DFT results

Crystal & Symmetry & Method & Formation energy per atom [eV per atom] \\
\hline
Au₂BiNi₆SbSn₄ & No. 1 & GGA-PBEsol & -0.18 \\
ordered PtZrMo₀.₅W₀.₅S₆ & No. 5 & rev-vdW-DF2 & -0.83 \\